Simulation summary

With HSE, we obtain for the inner-shell 2p3/2 electrons of Cr atoms in BaCr2O8Pd (space group No. 147) a core-level-to-VBM binding energy difference of 576.05 eV.
Calculations on Ba3S6Sc2 (space group No. 139) with r2SCAN and r2SCAN+rVV10 yield a static dielectric constant ε_0 of 15.8.
Calculations on n-type conduction in CaGe2Pt (space group No. 71) with HSE06 + SOC yield a thermopower S with 1e+18 carriers/cm³ at 600 K of -6 uV/K, a thermopower S with 1e+19 carriers/cm³ at 600 K of -6 uV/K, a thermopower S with 1e+20 carriers/cm³ at 600 K of -6 uV/K and a thermopower S with 1e+21 carriers/cm³ at 600 K of -2 uV/K.
With r2SCAN and r2SCAN+rVV10, we obtain for Bi2Cl8Hg3S2 (space group No. 12) an optical dielectric constant of 4.72, an ε_0 − ε_∞ of 11.2, an optical index n of 2.17, a Δn of 0.169, a normal-incidence reflectivity from ε_∞ of 0.136 and an electronic polarisability of 52.5 Å³ per formula unit.
With r2SCAN+U, we obtain for AlO6SbV (space group No. 102) (at 300 K) a grain-interior phonon thermal conductivity parallel to a at 100 nm grain size of 11 W m-1 K-1, an intragranular κ_lat along the b axis (grain size 100 nm) of 11 W m-1 K-1 and an intragrain lattice thermal conductivity along c for a grain size of 100 nm of 11 W m-1 K-1.
Calculations on NiAs-type aluminium phosphide with r²SCAN yield an ω_p (E ∥ a) of 2.7 eV and a plasma frequency ω_p along c of 3.7 eV.
Calculations on CdSb2 (space group No. 98) with r2SCAN + SOC (remark: The undoped crystal's own electrons and holes change the coefficient by 10 μV/K or more up to 10¹⁸ per cm³ at 300 K, up to 10¹⁹ at 600 K and up to 10²⁰ at 900 K, and the second set's often at heavier doping and lower temperature too. Those values, of which some even have their sign reversed, hang on the gap, and on giving electrons and holes the same relaxation time. r2SCAN usually makes a gap too narrow. HSE06 gives these bands a gap of 0.34 eV) yield an intrinsic electrical conductivity in the a direction divided by the relaxation time at 300 K of 0.048 ×10¹⁸ per Ω m s, an intrinsic electrical conductivity in the a direction divided by the relaxation time at 600 K of 0.65 ×10¹⁸ per Ω m s, an intrinsic electrical conductivity in the a direction divided by the relaxation time at 900 K of 2.3 ×10¹⁸ per Ω m s, a ratio of c-axis electrical conductivity to relaxation time at 300 K without doping of 0.10 ×10¹⁸ per Ω m s, a ratio of c-axis electrical conductivity to relaxation time at 600 K without doping of 1.3 ×10¹⁸ per Ω m s and a ratio of c-axis electrical conductivity to relaxation time at 900 K without doping of 4.4 ×10¹⁸ per Ω m s.
Calculations on CaIn2S4 (calcium indium sulfide) (space group No. 66) with r²SCAN yield an rms atomic displacement of calcium per Cartesian direction at 298 K of 0.134 Å, an rms atomic displacement of indium per Cartesian direction at 298 K of 0.116 Å and an rms atomic displacement of sulfur per Cartesian direction at 298 K of 0.114 Å.